Calculated properties

gaseous SnH3(NHtBu), name: (tert-butylamido)trihydridotin by G0W0@ωB97X-D3(BJ)//ωB97X-D3(BJ) → EB of occupied level 1 (numbered from the HOMO, degenerate levels grouped) 8.7 eV
gaseous InCl3(CO), name: carbonyltrichloroindium by G0W0@ωB97X-D3(BJ)//ωB97X-D3(BJ) → EB of occupied level 1 (numbered from the HOMO, degenerate levels grouped) 11.8 eV
gaseous SiPhF2, name: difluoro(phenyl)silicon by G0W0@ωB97X-D3(BJ)//ωB97X-D3(BJ) (remark: not checked against measurements) → EB of occupied level 1 (numbered from the HOMO, degenerate levels grouped) 8.7 eV, EB of occupied level 2 (numbered from the HOMO, degenerate levels grouped) 9.7 eV, EB of occupied level 3 (numbered from the HOMO, degenerate levels grouped) 10.0 eV, EB of occupied level 4 (numbered from the HOMO, degenerate levels grouped) 12.0 eV, EB of occupied level 5 (numbered from the HOMO, degenerate levels grouped) 12.4 eV, EB of occupied level 6 (numbered from the HOMO, degenerate levels grouped) 12.7 eV
gaseous NiCp(allyl), name: (allyl)(cyclopentadienyl)nickel by G0W0@ωB97X-D3(BJ)//ωB97X-D3(BJ) (remark: not checked against measurements) → EB of occupied level 1 (numbered from the HOMO, degenerate levels grouped) 7.0 eV, EB of occupied level 2 (numbered from the HOMO, degenerate levels grouped) 7.9 eV, EB of occupied level 3 (numbered from the HOMO, degenerate levels grouped) 8.2 eV, EB of occupied level 4 (numbered from the HOMO, degenerate levels grouped) 8.5 eV, EB of occupied level 5 (numbered from the HOMO, degenerate levels grouped) 9.2 eV, EB of occupied level 6 (numbered from the HOMO, degenerate levels grouped) 9.6 eV